DFT results

[hybrid DFT (HSE06)] Sc2AlSi2 [Immm]: density of states within about 0.2 eV of the Fermi level = 0.375 states/eV per atom, shear modulus (Hill average) = 72.85 GPa, Young's modulus (Hill average) = 178.4 GPa, Poisson's ratio (Hill average) = 0.225, longitudinal speed of sound in a polycrystal = 7.891 km/s, transverse speed of sound in a polycrystal = 4.702 km/s